Calculated properties

Al5AsSb4 in I-4, Te substituting for Sb, 1 in 16; MS1 (remark: doubtful: it includes the strain energy of another functional's geometry); substitution energy 0.64 eV
CdI2-type SnSe₂, Ti-for-Sn substitution (Ti_Sn), 1 in 9; r²SCAN+rVV10; substitution energy -1.98 eV
CdAlAsSe in R3m, Ga-for-Al substitution (Ga_Al), 1 in 7; vdW-DF-cx (remark: doubtful: it includes the strain energy of another functional's geometry); substitution energy 0.44 eV
Cd₃Tl₂Sb₃ in P1̄, Al-for-Cd substitution (Al_Cd) (3-fold site), 1 in 12; r²SCAN+D4+SOC (remark: doubtful: it includes the strain energy of another functional's geometry); substitution energy 0.49 eV
Cu3AsS4 in P-43m, Sb substituting for As, 1 in 4; PET-MAD-S 1.6 (machine-learned potential); substitution energy -0.26 eV
Al₂B₄N₅As in R3, Ge-for-Al substitution (Ge_Al) (site 2 of 2), 1 in 8; optPBE-vdW (remark: doubtful: it includes the strain energy of another functional's geometry); substitution energy 5.12 eV
Pb₃Zr₂TiO₉ in Amm2, Sb-for-Zr substitution (Sb_Zr), 1 in 4; r²SCAN; substitution energy 7.80 eV
CdZn₃Se₂Te₂ in P3m1, Hg-for-Cd substitution (Hg_Cd), 1 in 4; mBEEF (remark: doubtful: it includes the strain energy of another functional's geometry); substitution energy 0.70 eV